{"compound": "tetragonal SrHgCl", "space_group": "P4/nmm", "method": "r2SCAN+rVV10", "width of the clear window above the lowest plasmon [eV]": 0.00, "width of the hyperbolic range of photon energy [eV]": 0.72, "chroma C*": 8, "lightness L*": 75, "redness a*": -7, "yellowness b*": 3}
{"compound": "MgPdZnGe", "space_group": "F-43m", "method": "r2SCAN", "density [g/cm³]": 7.07, "energy above competing phases [meV/atom]": 237, "cohesive energy [eV/atom]": 2.98, "states at Fermi level [per eV per atom]": 0.32}
{"compound": "tetragonal Pt3TlAs", "space_group": "P4mm", "method": "phonons alone in r2SCAN, at 300 K", "mean free path of electrons at 300 K in r2SCAN [nm]": 18.8}
{"compound": "MgPtO3", "space_group": "R3c", "method": "r2SCAN", "static dielectric constant": 11.4}
{"compound": "monoclinic ordered ZrSe1.5S1.5", "space_group": "Pm", "method": "HSE06+D3", "net magnetic moment [μB per atom]": 0.00}
{"compound": "trigonal CaZr2I4Br2", "space_group": "P-3m1", "system": "temperature: 300", "method": "Boltzmann equation in PET-MAD, on a structure that the potential relaxed and DFT didn't", "mean lattice thermal conductivity at 300 K by the Boltzmann equation in a learned potential [W/(m K)]": 5.52, "lattice thermal conductivity in its best direction at 300 K by the Boltzmann equation in a learned potential [W/(m K)]": 8.15, "lattice thermal conductivity in its worst direction at 300 K by the Boltzmann equation in a learned potential [W/(m K)]": 0.25, "ratio of the best direction's lattice thermal conductivity to the worst's at 300 K by the Boltzmann equation in a learned potential": 32.80, "mean lattice thermal conductivity with one isotope of each element at 300 K by the Boltzmann equation in a learned potential [W/(m K)]": 5.56, "mean width of the phonons, as a share of their frequency, at 300 K by the Boltzmann equation in a learned potential [%]": 1.3}
{"compound": "rhombohedral Hg2Zn2(SO4)3", "space_group": "R-3c", "method": "r2SCAN+rVV10", "volume [Å³ per atom]": 13.6}
{"compound": "hexagonal Sc2SnN", "space_group": "P63/mmc", "method": "r2SCAN", "resistivity at 300 K [μΩ cm]": 17.6}
{"compound": "monoclinic RbN3", "space_group": "C2/m", "method": "HSE06", "calculated band gap [eV]": 5.42}
{"compound": "tetragonal Ca3In10Sb2Te", "space_group": "P4/mmm", "method": "r2SCAN, for the best-conducting or the mean polarisation", "energy of the lowest plasmon for the best-conducting or the mean polarisation [eV]": 12.13}
{"compound": "monoclinic PmTaO4", "space_group": "P2/c", "method": "r2SCAN", "remark": "4f moments left out", "net magnetic moment [μB per atom]": 0.00}
{"compound": "hexagonal NdNiAs", "space_group": "P63/mmc", "system": "compare: mixture", "method": "RPBE", "remark": "4f levels left out", "volume in RPBE [Å³ per atom]": 20.35, "formation energy in RPBE [eV per atom]": -0.987}